Simulation summary

compound & space group & theory & density [g/cm³] & energy above competing phases [meV/atom] & cohesive energy [eV/atom] \\
\hline
NbCeO$_{4}$ & I4$_{1}$/a & r²SCAN & 5.96 & -72 & 7.01 \\